First-principles data

Q: What does r2SCAN give for Ir diffusion by exchange with a vacancy in Hf (P6₃/mmc) (occupying the Hf lattice site, associated with a missing Hf atom)?
A: The μ(Ir) at the transition state is 0 μ_B, the saddle-point relaxation volume is -13.6 Å³ and the closest Ir-Hf contact in the saddle-point configuration is 2.54 angstrom.